First-principles data

Calculations on Ga on Al's site next to a vacancy of O in α-Al2O3 in R-3c (net spin 1 μB at charge +1 and 0 μB at charge 0) with HSE (remark: one charge is never the lowest (negative U)) yield a mass-weighted displacement ΔQ between the charge states (+1/0) of 4.10 amu^½ Å and a largest displacement of an atom between the charge states (+1/0) of 0.47 Å.
Calculations on Ga replacing Hf near the interface of an amorphous HfO2 layer on amorphous InGaZnO4 (1.7 Å into the amorphous HfO2 from interface 2, at a site bonded to 6 O) with HSE (remark: one site in one model; involves a charge at which the stack's own anions bond to each other; this method missed its lab check; includes rebonding) yield a mass-weighted displacement ΔQ between the charge states (+1/-1) of 11.8 amu^½ Å.
Calculations on Au_Si-Ge_Si in diamond cubic Si in Fd-3m, cubic (net spin 2 μB at charge +1 and 3 μB at charge 0) with r²SCAN (remark: the spin is unsure) yield a mass-weighted displacement ΔQ between the charge states (+1/0) of 1.13 amu^½ Å and a largest displacement of an atom between the charge states (+1/0) of 0.06 Å.
With HSE, we obtain for Fe_Ga-N_i in wurtzite GaN (net spin 3 μB at charge +1 and 4 μB at charge 0, in a metastable form at charge +1) (remark: may be a broken-symmetry spin state) a mass-weighted displacement ΔQ between the charge states (+1/0) of 1.46 amu^½ Å and a largest displacement of an atom between the charge states (+1/0) of 0.08 Å.
Calculations on interstitial hydrogen close to the interface between SiO2 and GaN(1-100) (1.3 Å into the GaN from interface 2, bonded to 1 N at charge +1, bonded to 3 Ga at charge -1) with HSE (remark: one site in one model; its depth differs with its charge; this method missed its lab check; includes rebonding) yield a mass-weighted displacement ΔQ between the charge states (+1/-1) of 10.2 amu^½ Å.
Calculations on Hg_Ti in rutile (TiO2) (net spin 0 μB at charge +2 and 1 μB at charge +1) with r²SCAN (remark: one charge is never the lowest (negative U); depends on the cell's size) yield a mass-weighted displacement ΔQ between the charge states (+2/+1) of 1.50 amu^½ Å and a largest displacement of an atom between the charge states (+2/+1) of 0.11 Å.
Calculations on Cr_La in A-La2O3 (net spin 1 μB at charge +4 and 0 μB at charge +3) with HSE (remark: an unsure charge correction) yield a mass-weighted displacement ΔQ between the charge states (+4/+3) of 3.54 amu^½ Å and a largest displacement of an atom between the charge states (+4/+3) of 0.27 Å.
With HISS, we obtain for Vac_Sb in zinc-blende GaSb in F-43m, cubic (net spin 1 μB at charge 0 and 0 μB at charge -1) (remark: one charge is never the lowest (negative U); the same atoms are lower as another defect) a mass-weighted displacement ΔQ between the charge states (0/-1) of 18.46 amu^½ Å and a largest displacement of an atom between the charge states (0/-1) of 1.12 Å.
With HISS, we obtain for N_i in m-ZrO2 (net spin 1 μB at charge +4 and 0 μB at charge +3, in a metastable form at charge +4) (remark: one charge is never the lowest (negative U)) a mass-weighted displacement ΔQ between the charge states (+4/+3) of 2.77 amu^½ Å and a largest displacement of an atom between the charge states (+4/+3) of 0.17 Å.
With r²SCAN, we obtain for substitutional vanadium on the Si site next to a Si vacancy defect in 4H-SiC (on the hexagonal site of Si and the quasi-cubic site of Si, net spin 2 μB at charge -1 and 1 μB at charge -2) (remark: the spin is unsure) a mass-weighted displacement ΔQ between the charge states (-1/-2) of 1.17 amu^½ Å and a largest displacement of an atom between the charge states (-1/-2) of 0.11 Å.
With DD-r2SCAN, we obtain for Mg_Hf in ferroelectric orthorhombic HfO2 (net spin 1 μB at charge +1 and 0 μB at charge 0, in a metastable form at charge 0) (remark: the same atoms are lower as another defect) a mass-weighted displacement ΔQ between the charge states (+1/0) of 3.17 amu^½ Å and a largest displacement of an atom between the charge states (+1/0) of 0.17 Å.
With HISS, we obtain for Na_Al in 2H-AlN (net spin 2 μB at charge +2 and 3 μB at charge +1) (remark: the spin is unsure; may be a broken-symmetry spin state) a mass-weighted displacement ΔQ between the charge states (+2/+1) of 1.16 amu^½ Å and a largest displacement of an atom between the charge states (+2/+1) of 0.11 Å.
With r²SCAN, we obtain for Vac_Al in rhombohedral LaAlO3 (net spin 2 μB at charge +1 and 1 μB at charge 0, in a metastable form at charge 0) (remark: the same atoms are lower as another defect) a mass-weighted displacement ΔQ between the charge states (+1/0) of 2.99 amu^½ Å and a largest displacement of an atom between the charge states (+1/0) of 0.22 Å.
With HSE, we obtain for C_i near the a-Al2O3/a-InGaZn4O7 interface (1.8 Å into the amorphous InGaZn4O7 from interface 1, bonded to 3 O at charge +4, bonded to 1 O + 2 Zn at charge 0) (remark: one site in one model; one charge is only metastable; the glass itself may hold the carrier; a lower electronic state wasn't relaxed; not converged with the cell's size; its depth differs with its charge; this method missed its lab check; includes rebonding) a mass-weighted displacement ΔQ between the charge states (+2/0) of 21.0 amu^½ Å.
With HSE, we obtain for Mg_C-Vac_C in cubic diamond (C) (net spin 2 μB at charge -2 and 1 μB at charge -3) (remark: an unsure charge correction) a mass-weighted displacement ΔQ between the charge states (-2/-3) of 0.22 amu^½ Å and a largest displacement of an atom between the charge states (-2/-3) of 0.02 Å.
Calculations on C on S's site in 2H-WS2 in P63/mmc (net spin 0 μB at charge 0 and 1 μB at charge -1) with HSE yield a mass-weighted displacement ΔQ between the charge states (0/-1) of 0.92 amu^½ Å and a largest displacement of an atom between the charge states (0/-1) of 0.11 Å.